DFT results

r2SCAN predicts that the (1 1 0) surface plane of Li15Pb4 (I-43d) has an E_surf of 0.53 J/m^2.

r2SCAN gives the (310) surface of Y2MgSe4 (Fd-3m) an E_surf of 0.65 J/m^2.

r2SCAN+U gives the (0 1 1) surface plane of Ni6MnO8 (Cmmm) an E_surf of 1.22 J/m^2.

r2SCAN gives the (1 1 0) surface plane of AgVN2 (I-42d) an E_surf of 1.64 J/m^2.

r2SCAN+rVV10 gives the (0001) surface of BiGaTeO6 (P-31c) (remark: may be polar) an E_surf of 2.36 J/m^2.

r2SCAN predicts that the (1 2 1) surface plane of Pr3Cu4Si4 (Immm) has an E_surf of 1.22 J/m^2.

r2SCAN gives the (2 1 1) surface plane of Mg3Rh4As (Im-3m) an E_surf of 1.73 J/m^2.

r2SCAN predicts that the (1 1 0) surface plane of Mn2Ti3O8 (P4332) has an E_surf of 0.90 J/m^2.

r2SCAN gives the (131) surface of Mg2Pt3In (Cmmm) an E_surf of 1.20 J/m^2.

r2SCAN gives the (01-11) surface plane of Ca7Cu16MgS16 (P-3m1) an E_surf of 0.38 J/m^2.

r2SCAN predicts that the (010) surface of β-B2O3 (Cmc21) has an E_surf of 0.63 J/m^2. Measurements on B2O3 (phase not stated) find a mean surface energy of 0.096 J/m² (solid).

r2SCAN gives the (01-15) surface plane of Sc4Pd3In (R-3m) an E_surf of 1.31 J/m^2.

r2SCAN gives the (0 1 1) surface plane of Sr8Cr7O28(SO4) (P1) (spin-restricted) an E_surf of 0.38 J/m^2.

r2SCAN predicts that the (1 1 0) surface plane of sillenite-type bismuth silicon oxide has an E_surf of 0.56 J/m^2.

r2SCAN gives the (10-17) surface plane of calcium nitride bromide (R-3m) an E_surf of 0.56 J/m^2.

r2SCAN+rVV10 predicts that the (2 1 3) surface plane of tin diselenide (I4/mcm) has an E_surf of 0.30 J/m^2.

r2SCAN+rVV10 gives the (0 0 1) surface plane of thallium magnesium chloride (Pnma) an E_surf of 0.41 J/m^2.

r2SCAN+rVV10 gives the (11-2) surface of LaSbO4 (P21/c) an E_surf of 0.99 J/m^2.

r2SCAN+rVV10 predicts that the (0 1 0) surface plane of ordered ZnSn0.5Ge0.5N2 (Pc) has an E_surf of 1.96 J/m^2.

r2SCAN gives the (10-12) surface of La2GdO3 (P-3m1) an E_surf of 0.88 J/m^2.

r2SCAN gives the (0 0 1) surface plane of Mg4Mn5Te3O18 (P-1) an E_surf of 0.89 J/m^2.

r2SCAN gives the (001) surface of ScMoB2 (Amm2) an E_surf of 2.14 J/m^2.

r2SCAN gives the (02-21) surface plane of Ba3O (R-3) (remark: perhaps lowered by a distortion) an E_surf of 0.13 J/m^2.

r2SCAN+rVV10 gives the (001) surface of Th3Sn2N2 (C2/m) an E_surf of 1.06 J/m^2.

r2SCAN predicts that the (201) surface of Rh5Ga2As (Pbam) has an E_surf of 1.66 J/m^2.

r2SCAN gives the (10-11) surface of CaTiTeO6 (P312) (remark: may be polar) an E_surf of 1.04 J/m^2.

r2SCAN predicts that the (20-1) surface of NbRh (P2/m) has an E_surf of 2.21 J/m^2.

r2SCAN gives the (1 1 0) surface plane of TiRh2Be (Fm-3m) an E_surf of 2.56 J/m^2.

r2SCAN predicts that the (131) surface of K3Ca2BiO6 (C2/m) has an E_surf of 0.59 J/m^2.

r2SCAN gives the (310) surface of Cu8Mg4Ge4NTe15 (Cm) an E_surf of 0.39 J/m^2.

r2SCAN+rVV10 predicts that the (0 1 1) surface plane of BaCuScTe3 (Cmcm) has an E_surf of 0.51 J/m^2.

r2SCAN predicts that the (21-31) surface of Ni4Al3Si (R3) (no spin) has an E_surf of 1.87 J/m^2.